According to r²SCAN ΔSCF on r²SCAN+rVV10 geometries, a surface Ge atom (bonded to 3 Ge, and to Ru of the adsorbate; 0.3 Å below the adsorbate-free surface's top heavy atom) beside intact adsorbed RuCp2 on clean Ge(100)-p(2×2) with buckled dimers (coverage = 0.78/nm2) (remark: its lab check passed, but had no case like this; partly dissociated, with a bond stretched by over 18%; a 3p hole stands in for the 3d one) has a Ge 3d5/2 BE (vs. E_vac of the adsorbate-free surface, one-point calibration to experiment) of 33.34 eV, a ΔBE(Ge 3d5/2) vs. the substrate peak of -0.46 eV, an initial-state contribution to the Ge 3d5/2 core-level shift relative to the substrate peak of -0.48 eV and a screening component of the substrate-referenced germanium 3d5/2 binding-energy shift of 0.02 eV.